First-principles data

| Compound | Space group | System | Theory | Largest screened d-shell local moment in the paramagnetic phase [μ_B] | Largest unscreened (instantaneous) d-shell local moment [μ_B] |
|---|---|---|---|---|---|
| RuK2F2Cl4 | C2/m, no. 12 | neutral vacant ruthenium site (Va_Ru), 36 atoms per supercell | PBEsol+DMFT | 2.636 | 2.901 |